1. wurtzite AlN, V<sub>N</sub>, charge 0, spin 1/2, about Cs symmetry, nucleus: Al with 3 N at 1.88 to 1.90 Å, with the most spin: PBEsol on HSE06 geometries (remark: the isotropic part lacks core polarization) ²⁷Al isotropic hyperfine coupling constant 194 MHz, ²⁷Al anisotropic hyperfine constant b (A∥ = a + 2b) 14.2 MHz
2. α-Al<sub>2</sub>O<sub>3</sub>, Cu<sub>Al</sub>, charge 0, spin 1, about C3 symmetry, nucleus: Al with 6 O at 1.84 to 1.98 Å, 3.24 Å from the atom with the most spin, mean of 3 alike: DD-PBE0 on HSE06 geometries (remark: the isotropic part lacks core polarization) ²⁷Al isotropic hyperfine coupling constant -1.79 MHz, ²⁷Al anisotropic hyperfine constant b (A∥ = a + 2b) 0.47 MHz